Task: estimate the PBEsol result for ordered Sn0.25Ge0.75Te0.5Se0.5 [R3m] (m/n superlattice, m = 2, n = 2).
Answer: formation energy -0.21 eV per atom

Task: estimate the r2SCAN result for ordered Ru2ZnSn0.5Ge0.5 [P4/mmm] (m/n superlattice, m = 3, n = 3).
Answer: density of states within about 0.4 eV of the Fermi level 0.902 states/eV per atom

Q: What does PBEsol give for BiSb [P2_1/m] (m/n superlattice, m = 4, n = 4) (remark: doubtful: differences from other cells or methods may come from unequal k-meshes, smearings or other settings)?
A: The density of states within about 0.4 eV of the Fermi level is 0.210 states/eV per atom.

Task: estimate the PBEsol result for CoNi2PdPt [Pc] (m/n superlattice, m = 2, n = 2).
Answer: net magnetic moment 0.73 μB per atom

Q: What does PBE give for ordered HgS0.75Se0.25 [Amm2] (remark: doubtful)?
A: The lattice constant c is 12.14 Å.

Task: estimate the AM05 result for Ge2PdPt3Si2 [P1] (m/n superlattice, m = 2, n = 2).
Answer: density of states within about 0.4 eV of the Fermi level 0.280 states/eV per atom

Q: What does r2SCAN give for CuFe2NiPt4 [P4/mmm] (m/n superlattice, m = 1, n = 1) (remark: not the ground state)?
A: The net magnetic moment is 1.16 μB per atom.

Q: What does PBE+D3(BJ) give for ordered SnSTe0.5Se0.5 [P3m1] (m/n superlattice, m = 1, n = 1)?
A: The formation energy is -0.34 eV per atom.

Task: estimate the PBE result for Li2SrTaNbO7 [I4mm] (1 + 1 superlattice).
Answer: formation energy -2.75 eV per atom

Q: What does PET-OMat-S (machine-learned potential) give for Cu2Mg2SbSn [Pmn2_1] (m/n superlattice, m = 2, n = 2)?
A: The formation energy is -0.22 eV per atom.

Task: estimate the PBE+D3(BJ) result for WSeS [P-6m2] (2 + 2 superlattice) (remark: doubtful).
Answer: static dielectric constant 12.7

Q: What does r2SCAN give for HfO4V [Cmmm] (m/n superlattice, m = 1, n = 1)?
A: The density is 7.302 g/cm³, the mean distance to the nearest neighbour is 1.952 Å, the lattice constant a is 6.486 Å, the lattice constant b is 6.595 Å, the lattice constant c is 3.120 Å and the mean distance from V to its 6 nearest neighbours is 1.955 Å.